DFT (r2SCAN) gives a Zn atom (bonded to 4 O; 2.48 Å from the defect) at an O vacancy holding two H (charge +2; as one H on metal and a hydroxyl; the missing O was bonded to 2 In and 2 Zn; nearest metals In at 2.1 Å, In at 2.1 Å, Zn at 2.2 Å, Zn at 2.5 Å and Ga at 3.4 Å) in amorphous InGaZnO4 quenched at 3 K/ps (remark: such values missed their lab check; a learned potential made the glass) a zinc-67 quadrupolar coupling C_Q of 13.1 MHz and a ηQ of 0.83.